DFT results

Q: What does PBEsol ΔSCF on r²SCAN+rVV10 geometries give for an O atom (in C2H8GaHfO3; bonded to H, Hf and Ga) of the adsorbed product of the step Hf-O-H* + GaMe3 → Hf-O-GaMe2* + CH4 (earlier: HfCl4 binds at O-H and loses Cl as HCl, then H2O replaces the grafted group's Cl with OH, releasing HCl (three times)) on (101) surface of α-cristobalite SiO2 with a single-silanol density of 4.9 nm⁻² (adsorbed at a surface density of 0.61 × 10¹⁴ per cm²) (remark: its lab check passed, but had no case like this; the product may have lower forms)?
A: The O 1s XPS peak position on a binding-energy scale zeroed at the adsorbate-free surface's vacuum level and calibrated with one measured line is 538.26 eV and the ΔBE(O 1s) vs. the substrate peak is 0.32 eV.